{"compound": "4H-SiC", "system": "defect pair of Sc replacing Si and As replacing Si, 4H polytype, charge +1, spin 1/2, on the hexagonal site of Si and the quasi-cubic site of Si, about Cs symmetry, nucleus: C with 4 Si at 1.87 to 1.90 Å, 2.79 Å from the atom with the most spin, mean of 2 alike", "method": "PBEsol on HSE06 geometries", "isotropic ¹³C hyperfine coupling a [MHz]": 9.29, "axial ¹³C hyperfine coupling b (A∥ = a + 2b) [MHz]": 6.89, "net spin on the atom (in its Voronoi cell) [electrons]": 0.064}
{"compound": "C", "space_group": "Fd-3m", "system": "Be on C's site next to S on C's site, charge -1, spin 1/2, about Cs symmetry, nucleus: C with 3 C at 1.51 Å and 1 Be at 1.61 Å, 2.54 Å from the atom with the most spin", "method": "PBEsol on HSE06 geometries", "isotropic ¹³C hyperfine coupling a [MHz]": 20.6, "axial ¹³C hyperfine coupling b (A∥ = a + 2b) [MHz]": 1.47, "net spin on the atom (in its Voronoi cell) [electrons]": 0.023}
{"compound": "hexagonal BN", "system": "defect pair of O replacing N and C replacing N, at the measured lattice, charge +1, spin 1/2, about Cs symmetry, nucleus: C with 3 B at 1.49 to 1.52 Å, part of the defect and with the most spin", "method": "PBEsol on HSE06 geometries", "isotropic ¹³C hyperfine coupling a [MHz]": 19.1, "axial ¹³C hyperfine coupling b (A∥ = a + 2b) [MHz]": 44.1, "net spin on the atom (in its Voronoi cell) [electrons]": 0.487}
{"compound": "monoclinic HfO₂", "system": "defect pair of Y replacing Hf and C replacing O, charge 0, spin 1/2, on the O site with 3 Hf at a mean 2.08 Å, about C1 symmetry, nucleus: C with 1 O at 1.47 Å, 2 Hf at 2.14 to 2.23 Å and 1 Y at 2.83 Å, part of the defect and with the most spin", "method": "DD-PBE0 on HSE06 geometries", "isotropic ¹³C hyperfine coupling a [MHz]": 76.9, "axial ¹³C hyperfine coupling b (A∥ = a + 2b) [MHz]": 64.4, "net spin on the atom (in its Voronoi cell) [electrons]": 0.718}